First-principles data

formula	symmetry	system	functional	remark	surface energy [J/m2]
LaScP2	R-3m	(11-20) surface, 11.9 Å film	r2SCAN	doubtful: it includes the strain energy of another functional's geometry	1.33